## orthorhombic GaAl2P3 (space group Cmc2_1, no. 36)
DFT-LDA results
remark: doubtful: it includes the strain energy of another functional's geometry
energy of mixing ΔE_mix (reference states: GaP and AlP, both in space group P63mc): 2.491 meV/atom

## ZrNbC2 (space group R-3m), neutral Nb vacancy, 28-atom cell, from the pure elements
RPBE results
remark: doubtful: it includes the strain energy of another functional's geometry
defect formation enthalpy ΔH_f: 6.28 eV

## orthorhombic Si3Ge2Sn (space group Imm2, no. 44), H_i⁰ center, 30-atom cell, chemical potentials of the pure elements
r2SCAN meta-GGA results
remark: doubtful: it includes the strain energy of another functional's geometry
defect formation enthalpy ΔH_f: 1.58 eV

## LiFeI4 (space group C2/m)
vdW-DF2 results
net magnetization: 0.73 μB/atom

## monoclinic ordered CdSe0.25Te0.75 (space group Cm, no. 8)
r2SCAN+D3(BJ) results
calculated bandgap energy: 0.84 eV

## tetragonal Si3CGe2 (space group I-4m2, no. 119), B_C center, 1/5 substitution
SevenNet-l3i5 (machine-learned potential) results
substitution energy: -0.89 eV

## Y2Sc3AlN6 (space group C2/m), (010) surface, 9.7 Å film
DFT (PBE) results
surface energy: 2.08 J m⁻²

## Pt2GeSi, (010) film, about 12 Å thick (on the ordered crystal's own axes), with Pb for the outermost Ge
DFT (PBEsol) results
WF: 4.18 eV

## AgCuAl2 (space group Pmm2)
DFT (PBEsol) results
DOS within ~0.4 eV of E_F: 0.269 states/eV per atom

## hexagonal Cs2GeCS (11-20) surface (space group P-6m2, no. 187), 3.6-Å-thick slab
DFT (PBEsol) results
mean NN distance: 2.740 Å
separation of the film's two opposite outermost atomic planes: 2.844 Å
minimum nearest-neighbour distance: 1.819 Å

## monoclinic ZnSiO3 (zinc metasilicate) (space group C2/m, no. 12), (001)-oriented surface, 11.0-Å-thick slab
DFT (PBEsol) results
surface energy: 0.77 J m⁻²

## PtNiGe2 (space group P21/m), (010) surface, 5.4 Å film
DFT (PBE) results
remark: doubtful: it includes the strain energy of another functional's geometry
surface energy: 1.27 J m⁻²